Calculated properties

gas-phase dissociation [(LiI)2]⁺ (rearranged) → LiI⁺ + LiI
functional: ωB97M-V//ωB97X-D3(BJ)
remark: not checked against measurements
dissociation energy at 0 K: 1.70 eV

gas-phase dissociation Ni(CO)(PMe3)⁺ → Ni(CO) + PMe3⁺
functional: ωB97M-V//ωB97X-D3(BJ)
remark: not checked against measurements; the double hybrid and the other functionals disagree
dissociation energy at 0 K: 3.72 eV